Simulation summary

HISS predicts that V_O–H complex near the a-ZrO2/a-Al2O3 interface (z = 1.9 Å into amorphous Al2O3, with z = 0 at interface 1) (remark: one site in one model; the passivant doesn't stay bonded at the defect; includes a wider rearrangement of the stack; the same calculation in HSE06 missed its lab check) has a transition level above valence band of amorphous ZrO2 (+3/+1) of 4.22 eV.